Simulation summary

r2SCAN run on threefold-coordinated Si with two O and one Si neighbours and an unpaired dangling bond, near the SiO2/Si(001) interface (model 2), 0.9 Å into the amorphous SiO2 from interface 1, total charge +1, reaction: Si-H + H in a bond of the channel → bare Si + H2 (remark: one path at one site in one model; the bonds that change differ from those named; the same calculation in HSE06 missed its lab check) finished: forward barrier = 1.36 eV
HISS run on V_O defect in the interface region of a-SiO2 on a-InGaZnO4, interface model 2, 3.4 Å into the amorphous InGaZnO4 from interface 2, total charge +1, reaction: H in the O vacancy → the vacancy + H on a nearby anion (remark: one path at one site in one model; an end point may not be fully relaxed; not checked against measurements) finished: forward barrier = 1.64 eV, reverse barrier = 1.49 eV, reaction energy (final less initial state) = 0.15 eV
r2SCAN run on N DB with three Ga back bonds near the Al2O3/(0001) GaN interface, 1.1 Å into the GaN from interface 2, the N face, (000-1), of GaN against Al2O3, total charge 0, reaction: N-H + H′2 → N-H′ + HH′ (remark: one path at one site in one model; not checked against measurements) finished: forward barrier = 1.83 eV, reverse barrier = 1.83 eV, reaction energy (final less initial state) = 0.00 eV
HISS run on nitrogen vacancy near the Si2N2O/Si(001) interface, 0.2 Å into the Si from interface 1, total charge +2, reaction: H in the N vacancy → the vacancy + H on a nearby anion (remark: one path at one site in one model; not checked against measurements) finished: forward barrier = 2.45 eV, reverse barrier = 1.95 eV, reaction energy (final less initial state) = 0.50 eV
r2SCAN run on vacant O site near the interface of amorphous Al2O3 on bixbyite-phase In2O3(001), 2.4 Å into the bixbyite In2O3 from interface 1, total charge +2, reaction: H in the O vacancy + H on a nearby anion → the vacancy + H2 (remark: one path at one site in one model; the reactants have a lower arrangement; not checked against measurements) finished: forward barrier = 0.61 eV, reaction energy (final less initial state) = 0.46 eV
r²SCAN+rVV10 run on a regular Ga-O bond near the interface of amorphous HfO2 on amorphous InGa3Zn2O8, 1.6 Å into the amorphous InGa3Zn2O8 from interface 2, total charge 0, reaction: Ga-O + H2O → Ga-OH + H-O (remark: one path at one site in one model; not checked against measurements) finished: forward barrier = 2.29 eV, reverse barrier = 2.14 eV, reaction energy (final less initial state) = 0.14 eV
HSE06 run on V_O near the a-HfO2/a-In2O3 interface, 6.5 Å into the amorphous In2O3 from interface 2, total charge 0, reaction: the O vacancy + H2 → 2 H on its cations (remark: one path at one site in one model; not checked against measurements) finished: forward barrier = 0.51 eV, reverse barrier = 0.88 eV, reaction energy (final less initial state) = -0.37 eV
HISS run on Si_3≡Si• defect near the interface of the HfO2/SiO2/Si(001) stack, 0.6 Å into the Si from interface 4, the lower (001) face of Si against SiO2, total charge 0, reaction: Si• + NH3 → Si-NH2 + H (remark: one path at one site in one model; the bonds that change differ from those named; the released atom ends up bonded, not free; not checked against measurements) finished: forward barrier = 1.57 eV
HSE06 run on dangling bond of N3≡Ga• type near the Si3N4 interface with both polar faces of GaN, 0.6 Å into the GaN from interface 1, the Ga face, (0001), of GaN against Si3N4, total charge 0, reaction: Ga-H + HF → Ga-F + H2 (remark: one path at one site in one model; the start is hardly a minimum; not checked against measurements) finished: forward barrier = 0.00 eV, reaction energy (final less initial state) = -0.87 eV
r²SCAN+rVV10 run on O vacancy near the SiO2/4H-SiC interface on the polar basal-plane faces, 3.1 Å into the amorphous SiO2 from interface 1, the Si face, (0001), of 4H-SiC against SiO2, total charge 0, reaction: Si-Si + H2O → Si-OH + H-Si (remark: one path at one site in one model; a route with other bond changes is lower; more than one step, with one saddle converged; not checked against measurements) finished: forward barrier = 3.01 eV, reverse barrier = 3.89 eV
r²SCAN+rVV10 run on trivalent silicon center bonded to one Si and two O atoms near the interface in SiO2-covered Si0.75Ge0.25(110) strained to match Si, 1.4 Å into the amorphous SiO2 from interface 1, total charge 0, reaction: Si-H + HF → Si-F + H2 (remark: one path at one site in one model; not checked against measurements) finished: forward barrier = 1.45 eV
r2SCAN run on oxygen vacancy near the Al2O3/Si(001) interface, 1.4 Å into the amorphous Al2O3 from interface 1, the upper (001) face of Si against Al2O3, total charge +1, reaction: H in the O vacancy → the vacancy + H on a nearby anion (remark: one path at one site in one model; not checked against measurements) finished: forward barrier = 2.49 eV, reverse barrier = 0.08 eV, reaction energy (final less initial state) = 2.41 eV
HISS run on O vacancy near the interface of a Hf0.5Zr0.5O2 and SiO2 bilayer on Si(001), Hf0.5Zr0.5O2 outermost, 4.6 Å into the amorphous Hf0.5Zr0.5O2 from interface 2, the first interface of SiO2 with Hf0.5Zr0.5O2, total charge +1, reaction: H in the O vacancy → the vacancy + H on a nearby anion (remark: one path at one site in one model; an end point may not be fully relaxed; more than one step, with one saddle converged; the path dips below its start; the reactants have a lower arrangement; not checked against measurements) finished: forward barrier = 1.68 eV
r2SCAN run on a regular O atom near the interface of amorphous HfO2 on amorphous InGaZn4O7, 6.6 Å into the amorphous InGaZn4O7 from interface 2, total charge +1, reaction: O-H → H on another O, sought towards the channel's middle (remark: one path at one site in one model; not checked against measurements) finished: forward barrier = 0.15 eV, reverse barrier = 0.42 eV, reaction energy (final less initial state) = -0.27 eV
HISS run on Si dangling bond with two Ge back bonds and one O back bond near the interface between a HfO2/SiO2 stack and Si0.75Ge0.25(001) strained to the Si lattice constant, 0.4 Å into the Si0.75Ge0.25 from interface 4, the lower (001) face of Si0.75Ge0.25 against SiO2, total charge 0, reaction: Si-H + H2O → Si-OH + H2 (remark: one path at one site in one model; the molecule starts bonded to another atom; more than one step, with one saddle converged; not checked against measurements) finished: forward barrier = 2.62 eV
r²SCAN+rVV10 run on regular Al-O bond near the interface of Al2O3 on As-terminated In0.5Ga0.5As(001), 1.0 Å into the amorphous Al2O3 from interface 1, the upper As-terminated (001) face of In0.5Ga0.5As against Al2O3, total charge 0, reaction: Al-O + HF → Al-F + H-O (remark: one path at one site in one model; the bonds that change differ from those named; not checked against measurements) finished: forward barrier = 1.09 eV, reverse barrier = 0.83 eV, reaction energy (final less initial state) = 0.26 eV